DFT results

4H-silicon carbide, Mg_Si–Al_Si complex, 4H polytype, charge 0, spin 3/2, on the hexagonal site of Si and the quasi-cubic site of Si, about Cs symmetry, nucleus: Si with 4 C at 1.85 to 1.89 Å, 3.84 Å from the atom with the most spin, mean of 4 alike by PBEsol on HSE06 geometries -> site spin magnetisation (Voronoi-cell integration) 0.012 electrons
α-alumina, Ni_Al, charge -2, spin 1/2, about C1 symmetry, nucleus: Al with 6 O at 1.81 to 2.07 Å, 2.76 Å from the atom with the most spin by PBEsol on HSE06 geometries -> site spin magnetisation (Voronoi-cell integration) 0.000 electrons
silicon, Te_Si–Sn_Si complex, charge +1, spin 1/2, about C3v symmetry, nucleus: Si with 4 Si at 2.35 to 2.36 Å, 4.49 Å from the atom with the most spin, mean of 3 alike by DD-PBE0 on HSE06 geometries (remark: probably depends on the cell's size) -> site spin magnetisation (Voronoi-cell integration) 0.002 electrons
IGZO (space group P2/m), Re_Ga, Ga and Zn ordered in rows, charge +2, spin 1, about Cs symmetry, nucleus: Re with 5 O at 1.81 to 2.10 Å, part of the defect and with the most spin by PBEsol on HSE06 geometries -> site spin magnetisation (Voronoi-cell integration) 1.299 electrons
gallium nitride, Sc_Ga–Cd_Ga complex, charge 0, spin 1/2, about Cs symmetry, nucleus: Cd with 4 N at 2.14 to 2.28 Å, part of the defect, 2.28 Å from the atom with the most spin by r²SCAN on HSE06 geometries -> site spin magnetisation (Voronoi-cell integration) 0.036 electrons
MgO (space group Fm-3m), Na on Mg's site next to interstitial H, charge -1, spin 1/2, about C3v symmetry, nucleus: Mg with 1 H at 1.86 Å and 6 O at 2.09 to 2.19 Å, 1.86 Å from the atom with the most spin, mean of 3 alike by PBEsol on HSE06 geometries (remark: this charge is never the stable one) -> site spin magnetisation (Voronoi-cell integration) 0.003 electrons
gallium arsenide, S_As–O_As complex, charge +1, spin 1/2, about Cs symmetry, nucleus: As with 4 Ga at 2.45 to 2.46 Å, 6.23 Å from the atom with the most spin, mean of 2 alike by r²SCAN on HSE06 geometries (remark: this charge is never the stable one) -> site spin magnetisation (Voronoi-cell integration) 0.019 electrons
bixbyite yttrium oxide, Cu_Y, charge 0, spin 1, on the Y site with 6 O at a mean 2.28 Å, about S6 symmetry, nucleus: Y with 6 O at 2.24 to 2.33 Å, 3.97 Å from the atom with the most spin, mean of 6 alike by PBEsol on HSE06 geometries -> site spin magnetisation (Voronoi-cell integration) 0.004 electrons